Simulation summary

We ran r2SCAN on AlCd$_2$AgS$_4$ (space group I$\bar{4}$2m, #121) and found that its energy above the hull (EAH) is 0.0 meV atom⁻¹, its cohesion energy is 3.41 eV/atom and its density is 4.35 g/cm³. We ran r2SCAN on Hf$_3$GeC (space group Cmcm, #63) and found that its reflectance at 450 nm is 42 %, its reflectance at 550 nm is 42 %, its reflectance at 633 nm is 43 % and its reflectance at 650 nm is 44 %. When Pt$_3$PdSr$_2$Sb$_4$ (space group P$\bar{4}$m2, #115) is calculated with r2SCAN, the electric field gradient V$_{zz}$ at Sr is 0.99 ×10²¹ V/m², the Sr quadrupolar asymmetry parameter η$_Q$ is 0.58, the Sr NQCC (absolute value) is 7.29 MHz, the highest-frequency Sr NQR line is 1.18 MHz, the electric field gradient V$_{zz}$ at Pd is -0.15 ×10²¹ V/m² and the Pd quadrupolar asymmetry parameter η$_Q$ is 0.00. When TaNa$_2$RbO$_4$ (space group I$\bar{4}$2m, #121) is calculated with r2SCAN, the r2SCAN band gap without spin-orbit coupling is 4.60 eV.